DFT results

aqueous [Co(C2H6O7P2)(H2O)4]⁺, octahedral, singlet, ligand bound by 2 phosphoryl O, protonated at alcohol O and phosphoryl O ×2; ligand, in any protonation state: 1-hydroxyethane-1,1-diphosphonate; B3LYP-D4/C-PCM with no outer waters; bond length from Co to the ligand's phosphoryl O: 1.891 Å; r$_{min}$(Co–O$_{water}$): 1.924 Å; length of the longest cobalt–water bond: 1.942 Å